Simulation summary

Calculations on Zr₃Br₂Cl₄ (P3m1, trigonal) with r2SCAN+rVV10 yield an electron effective mass in the ab plane of 0.77 m0 and an electron effective mass along the c axis of 0.94 m0.
With r2SCAN+U, we obtain for Ni₂VO₃(PO₄) (Cm, monoclinic) an electron effective mass along a direction 15° from [100] of 5.6 m0, a m_e* along b of 6.3 m0 and an effective mass of electrons at an angle of 15° to the normal of the ab plane of 9.9 m0.
Calculations on Cu2FeOCl2 (Cmc21) with r2SCAN+U yield an electron effective mass along the c axis of 0.42 m0, an electron mass parallel to the a-axis of 0.54 m0 and a m_e* along b of 0.70 m0.
With r2SCAN+rVV10, we obtain for C15H15ClO6 (P21) an electron effective mass along a direction 4° from [100] of 6.9 m0, a m_e* along b of 10 m0 and an effective mass of electrons at an angle of 4° to the normal of the ab plane of 17 m0.